At the r2SCAN+rVV10 level, a shorted capacitor of polar (Pca21) ZrO2 (001) between Mo(110) electrodes (8 cation planes thick, bcc Mo strained to fit the film, abrupt single-domain model, polarization counted from cubic fluorite, with 1/2 O added and 1/2 H added for each outermost cation at its top interface, polarized away from the top interface, at the interface that the polarization points toward) (remark: not checked against measurements; the film reconstructed here) shows an areal density of O(film)–Mo(electrode) contacts of 11.3 per nm², a shortest O(film)–Mo(electrode) distance of 2.09 Å, an average contact length d_avg from oxygen in the film to molybdenum in the electrode of 2.17 Å, an areal density of Zr(film)–Mo(electrode) contacts of 27.5 per nm², a shortest Zr(film)–Mo(electrode) distance of 2.79 Å and an average contact length d_avg from zirconium in the film to molybdenum in the electrode of 3.23 Å.